First-principles data

| crystal | space group | case | experimental value | theory | result |
|---|---|---|---|---|---|
| CaLi2Zn2 | I4/mmm, tetragonal | - | - | r2SCAN meta-GGA | mass density 3.031 g/cc; nearest-neighbor distance averaged over all atoms 2.695 Å; lattice parameter along the a axis 4.650 Å; cell parameter along the c axis 9.359 Å; mean Li-site bond distance (CN = 5) 2.558 Å |
| In3BP4 | P-4m2, tetragonal | - | - | r2SCAN meta-GGA | mass density 4.576 g/cc; nearest-neighbor distance averaged over all atoms 2.384 Å; lattice parameter along the a axis 3.871 Å; cell parameter along the c axis 11.60 Å; mean In-site bond distance (CN = 4) 2.507 Å |
| SnGeS4 | P2_1, monoclinic | - | - | HSE06 hybrid DFT | mass density 3.173 g/cc; nearest-neighbor distance averaged over all atoms 2.249 Å; lattice parameter along the a axis 5.999 Å; b 10.31 Å; cell parameter along the c axis 6.185 Å; ∠(a, c) of the conventional cell 119.0 degrees |
| HfSi2C3 | Imm2, orthorhombic | - | - | r2SCAN meta-GGA | mass density 6.236 g/cc; nearest-neighbor distance averaged over all atoms 1.928 Å; lattice parameter along the a axis 3.207 Å; b 9.864 Å; cell parameter along the c axis 4.558 Å; mean Hf-site bond distance (CN = 4) 2.159 Å |
| InGa2Al3Se3S3 | P31m, trigonal | - | - | HSE06+D3 | mass density 3.788 g/cc; nearest-neighbor distance averaged over all atoms 2.400 Å; lattice parameter along the a axis 6.425 Å; cell parameter along the c axis 8.197 Å; average distance between Ga and its 4 nearest neighbours 2.453 Å; average distance between In and its 4 nearest neighbours 2.603 Å |
| GaScInN3 | Imm2, orthorhombic | - | - | HSE06 hybrid DFT | mass density 6.739 g/cc; nearest-neighbor distance averaged over all atoms 2.165 Å; lattice parameter along the a axis 3.145 Å; b 4.540 Å; cell parameter along the c axis 9.372 Å; mean Ga-site bond distance (CN = 6) 2.186 Å |
| ringwoodite (dimagnesium silicate) | - | (110) biaxial strain, ε = +2% | unstrained Mg2SiO4 (ringwoodite (γ, spinel), Fd-3m): density 3.55 g/cm³ | r2SCAN meta-GGA | mass density 3.465 g/cc; nearest-neighbor distance averaged over all atoms 1.789 Å; distance from silicon to the closest atom in its first coordination shell 1.672 Å; longest center-to-vertex distance in the Si coordination polyhedron 1.676 Å; relative change in the (110) interplanar spacing -1.032 % |
| PbGe5 | P-4m2, tetragonal | - | - | r2SCAN meta-GGA | mass density 6.147 g/cc; nearest-neighbor distance averaged over all atoms 2.539 Å; lattice parameter along the a axis 4.153 Å; cell parameter along the c axis 17.86 Å; mean Pb-site bond distance (CN = 4) 2.682 Å |